We ran r2SCAN on ZnPtTi2 (space group I4/mmm) and found that its R(450 nm) is 49 %, its R(550 nm) is 47 %, its R(633 nm) is 55 % and its R(650 nm) is 56 %.

When NbTaSi2Sb2 (space group P4mm) is calculated with r2SCAN, the R(450 nm) is 55 %, the R(550 nm) is 48 %, the R(633 nm) is 47 % and the R(650 nm) is 47 %.

We ran r2SCAN on AlCoNi2 (space group I4/mmm) and found that its R(450 nm) is 61 %, its R(550 nm) is 62 %, its R(633 nm) is 63 % and its R(650 nm) is 63 %.

We ran r2SCAN on CdPd3 (space group I4/mmm) and found that its R(450 nm) is 55 %, its R(550 nm) is 60 %, its R(633 nm) is 63 % and its R(650 nm) is 63 %.